| crystal | space group | functional | result |
|---|---|---|---|
| InMo3Se3 | No. 176 | r2SCAN+rVV10 | T_lum (film thickness 10 nm) 19 %; bandwidth of hyperbolic dispersion 0.34 eV; average interband dielectric loss factor ε″ over the 800–2500 nm band 1.2 |
| SrWF6 | No. 148 | r2SCAN+U | principal EFG component V_zz at the F site 8.65 ×10²¹ V/m²; asymmetry parameter of the electric field gradient at F 0.32 |
| C5H9N3O2 | No. 14 | r2SCAN+rVV10 shifted to the HSE06 gap | n (λ = 589 nm, E at 26° to a) 1.51; n_b(589 nm) 1.68; principal index of refraction at λ = 589 nm with vibration direction 30° from c 1.71 |
| Sc2SeS | No. 160 | DFT (r2SCAN) | volume-normalized absorption cross section of a small nanosphere in water (400–700 nm) 28 μm²/μm³; volume-normalized absorption cross section of a small nanosphere in water (700–1350 nm) 6.6 μm²/μm³ |